Calculated properties

Zn2Mg5Sr (Immm)
functional: DFT (r2SCAN)
unscreened Drude plasma frequency ħω_p: 5.84 eV
lowest principal unscreened plasma frequency: 5.28 eV
lowest plasmon energy: 10.73 eV
plasmonic figure of merit −ε′/ε″ at 633 nm: 0.98
solar absorptance of an opaque sample: 25 %
luminous transmittance T_lum for a 10 nm thin film: 24 %